Formula & Case & Theory & Remark & Result \\
\hline
amorphous Si3N4 with 4.3 NH2 and 4.3 NH per 100 Å² of surface & reaction Ru(tmm)(CO)3 → Ru(tmm)(CO)2* + CO (Ru(tmm)(CO)3 = tricarbonyl(trimethylenemethane)ruthenium) at a full inhibitor layer of pinacolborane (bound by HBpin + H* → BC6H12O2* + H2; 1.7 per nm²), simulation cell cross-section 1.16 nm² & HSE06-D3(BJ)//r2SCAN+rVV10 & not checked against measurements; a spectator ligand has slipped on or left its metal; its edge-sharing tetrahedra may be unusually reactive; one patch of a glass that a learned potential made; the slab has a lower form & ΔEr for forming the adsorbed products from the non-interacting reactants 1.53 eV; reaction energy between isolated reactants and isolated products 1.77 eV \\
bare Mo(110) & reaction [C6H17N2Si]* + Mo(CO)6 → [C6H17N2Si]Mo(CO)5* + CO at a full inhibitor layer of bis(dimethylamino)dimethylsilane (bound by SiMe2(NMe2)2 → SiC6H17N2* + ½ H2; 2.0 per nm²), 1.54 nm² cell, gas at 10 Pa & transition-state theory on optB88-vdW//r2SCAN+rVV10 & not checked against measurements; an unconfirmed saddle; other bonds change too; with estimated vibrations & log k (base 10, k in s⁻¹) for the surface reaction from the adsorbed state at 250 °C -9.5 \\
bare TiN(100) slab & reaction Mo(CO)6 → Mo(CO)5* + CO* at a full inhibitor layer of butanal (bound by butanal → C4H7O* + ½ H2; 5.6 per nm²), A = 1.78 nm², P = 10 Pa & transition-state theory on rev-vdW-DF2//r2SCAN+rVV10 & not checked against measurements; from a constrained structure, not a true saddle; with estimated vibrations & log k (base 10, k in s⁻¹) for the surface reaction from the adsorbed state at 250 °C -10.8 \\
bare Cu(111) & reaction Ru(EtCp)(dmpd) → Ru(dmpd)* + EtCp* (Ru(EtCp)(dmpd) = (2,4-dimethylpentadienyl)(ethylcyclopentadienyl)ruthenium) at a full inhibitor layer of aniline (bound by aniline → C6H6N* + ½ H2; 5.4 per nm²), 1.48 nm² cell, gas at 10 Pa & transition-state theory on optB88-vdW//r2SCAN+rVV10 & not checked against measurements; a surface atom is drawn up, over an unknown barrier; from a constrained structure, not a true saddle; the final products' energy is unknown; with estimated vibrations & log10(net TOF / s⁻¹) at 150 °C, without competing reactions -29.0; log10(net TOF / s⁻¹) at 250 °C, without competing reactions -23.7; log10(net TOF / s⁻¹) at 350 °C, without competing reactions -20.1 \\
pristine Ru(0001) & HfCl4 adsorbed on a full inhibitor layer of 1-hexene (bound by BuCHCH2 → C6H11* + ½ H2; 4.4 per nm²), less one molecule per cell,, simulation cell cross-section 1.57 nm² & transition-state theory on rev-vdW-DF2//r2SCAN+rVV10 & not checked against measurements; it binds more strongly between the inhibitors; rates may be too high at low temperature; with estimated vibrations & Ea(molecular desorption, 250 °C) in the Arrhenius rate law 0.48 eV; log10[k_des,mol (s⁻¹)] at 150 °C 10.7; log10[k_des,mol (s⁻¹)] at 250 °C 11.8; log10[k_des,mol (s⁻¹)] at 350 °C 12.6 \\
hydroxylated monoclinic HfO2(-111) surface with 2.3 terminal and 2.3 bridging OH groups per nm² & reaction Ru(dmbd)(CO)3 → Ru(dmbd)(CO)2* + CO (Ru(dmbd)(CO)3 = tricarbonyl(2,3-dimethylbutadiene)ruthenium), simulation cell cross-section 1.31 nm² & ωB97M-V//r2SCAN+rVV10 & not checked against measurements & ΔEr for forming the adsorbed products from the non-interacting reactants -0.58 eV; reaction energy between isolated reactants and isolated products 0.03 eV; product desorption energy 0.60 eV \\
pristine W(110) & MoCl5 adsorbed on a full inhibitor layer of imidazole (bound by imidazole → C3H3N2* + ½ H2; 6.1 per nm²), less one molecule per cell,, A = 1.48 nm², P = 10 Pa & transition-state theory on rev-vdW-DF2//r2SCAN+rVV10 & not checked against measurements; each molecule is taken to wait as the bound ion; the adsorbed precursor is ionized, so this holds only at about one per cell; the inhibitors move aside, over an unknown barrier; with estimated vibrations & log10 θeq of the intact molecule at 400 °C, neglecting reactions 0.0 \\
OH-terminated amorphous SiO2 (4.1 OH nm⁻²) & reaction O-H* + MoO2Cl2 → O-MoO2Cl* + HCl at a full inhibitor layer of phenylphosphonic acid (bound by PhPO3H2 + OH* → PC6H6O3* + H2O; 3.4 per nm²), less one molecule per cell,, A = 1.45 nm², P = 10 Pa & transition-state theory on ωB97M-V//r2SCAN+rVV10 & not checked against measurements; one patch of a glass that a learned potential made; the slab has a lower form; with estimated vibrations & log10(net TOF / s⁻¹) at 250 °C, without competing reactions -0.8; log10(net TOF / s⁻¹) at 400 °C, without competing reactions -0.5; log10(net TOF / s⁻¹) at 550 °C, without competing reactions -0.6 \\
amorphous Al2O3 carrying chemisorbed O-Ru(EtCp)* (from Ru(EtCp)(dmpd) + O-H*, Hdmpd eliminated), 7.2 OH per nm² & reaction Ru(EtCp)* + H2 → RuH(EtCp)* + H* (with that H on an atom that held the fragment), A = 1.11 nm², P = 10 Pa & transition-state theory on optB88-vdW//r2SCAN+rVV10 & not checked against measurements; a bond of the adsorbed molecule is much longer than in the gas; one patch of a glass that a learned potential made; the slab has a lower form & kB T² d ln k/dT for the reaction from the adsorbed state at 250 °C 0.77 eV; log k (base 10, k in s⁻¹) for the surface reaction from the adsorbed state at 250 °C 5.7; base-10 logarithm of the per-site forward rate in s⁻¹ at 250 °C, assuming no reverse reaction -4.7 \\
NiSi(010) (bare, space group Pnma, shortest axis b) & reaction MoO2Cl2 → MoOCl2* + O* at a full inhibitor layer of butanethiol (bound by BuSH → C4H9S* + H*; 4.4 per nm²), simulation cell cross-section 1.13 nm² & optB88-vdW//r2SCAN+rVV10 & not checked against measurements; other bonds change too; the slab has a lower form & ΔEr for forming the adsorbed products from the non-interacting reactants -1.15 eV \\
amorphous WO3 with 4.1 OH per nm² (a model of tungsten's native oxide), carrying the product of Ru(PhEt)(Et-chd) → Ru(PhEt)* + Et-chd & H2 adsorbed, A = 1.46 nm², P = 10 Pa & transition-state theory on HSE06-D3(BJ)//r2SCAN+rVV10 & not checked against measurements; one patch of a glass that a learned potential made; the precursor's own reaction is doubtful & log10 θeq of the intact molecule at 250 °C, neglecting reactions -7.7 \\
a-TiO2 with 4.1 OH nm⁻², bearing O-Ru(C5H5)* from O-H* + RuCp2 → O-Ru(C5H5)* + CpH & reaction Ru(C5H5)* + H2 → RuH* + CpH, A = 1.46 nm², P = 10 Pa & transition-state theory on HSE06-D3(BJ)//r2SCAN+rVV10 & not checked against measurements; a higher saddle may lie on the way; a structure isn't fully relaxed; includes a rearrangement of the surface; one patch of a glass that a learned potential made; the adsorbed and transition states count from slightly different forms of the surface; the reference surface relaxed to a lower form; with estimated vibrations & log10(net TOF / s⁻¹) at 150 °C, without competing reactions -30.3; log10(net TOF / s⁻¹) at 250 °C, without competing reactions -23.2; log10(net TOF / s⁻¹) at 350 °C, without competing reactions -18.4; log10(net TOF / s⁻¹) at 450 °C, without competing reactions -15.0 \\